Compound  Functional  Remark  Migration barrier along the step bottom, by hopping [eV]  Downhill hopping barrier across the step, from the upper edge [eV]  ΔEES for the hopping mechanism, ETS(descent) − ETS(terrace) [eV]
Pt/Hf(0001) (single adatom, B step, triangular microfacet)  RPBE  the same calculation in r2SCAN+rVV10 missed its lab check on barriers; the program warned about an electronic state  0.211  1.344  0.962